According to optB86b-vdW, a free-standing 2D crystal of HfSTe (bilayer, 0° twist, S atop S) has a theoretical electronic band gap of 0.00 eV.
At the PBEsol level, ordered Ge₀.₅Sn₀.₅O₂ (No. 11) shows an E_form of -1.65 eV atom⁻¹.
According to PBEsol, Ta2ZrNbSi3Ge (Pm) (1 + 1 superlattice) has a volume of 16.4 Å³ per atom.
At the PBE level, infinite-layer CaCoO₂ (No. 123) shows an a of 3.808 Å, a unit-cell parameter c of 3.242 Å, a density of 4.628 g/cm³, a mean nearest-neighbour distance of 2.053 Å and an average bond length from Ca to its 8 closest atoms of 2.500 Å.
According to PBE+D3(BJ), a free-standing 2D crystal of Bi₂SSe₂ (bilayer, 0° twist, Se atop Se) has an a of 4.068 Å, a mean nearest-neighbour distance of 2.873 Å, a height difference Δz between the highest and lowest atoms of 17.24 Å and a center-to-center interlayer distance of 10.38 Å.
At the PET-OMat-S (machine-learned potential) level, MoWGe₂Si₂ (No. 35) (periodic 2/2 multilayer) shows a volume of 14.5 Å³ per atom.
At the HSE06@PBE level, a free-standing 2D crystal of stannic sulfide (SnS₂) shows a theoretical lowest direct band-gap energy E_dir of 2.660 eV.
At the PBEsol level, PdNiGe2 (Pmn21) shows an E_form of -0.41 eV atom⁻¹.